Computed values

Formula & Space group & Case & Functional & Density of states within about 0.2 eV of the Fermi level [states/eV per atom] & Spin polarisation near the Fermi level [%] & Largest spin moment on one atom [μB] \\
\hline
FeNaAs & #129 & (100) surface, 3.9 Å film & DFT-PBE & 0.597 & 29.68 & 2.202 \\